{"formula": "Pb4SSeTe2", "sg": "R3m, #160", "case": "biaxially strained by +3% in the (0001) plane, cell otherwise fixed", "xc": "SevenNet-0 (machine-learned potential)", "energy relative to the unstrained structure [meV/atom]": 15.58, "average in-plane stress (σxx + σyy)/2 (tensile > 0) [GPa]": 2.481}
{"formula": "Ta3Nb3Ga2", "sg": "Pmm2, #25", "case": "-3% strain along [100], no Poisson relaxation", "xc": "PET-OMAD-S (machine-learned potential)", "energy relative to the unstrained structure [meV/atom]": 15.60, "tension-positive uniaxial stress [GPa]": -10.36}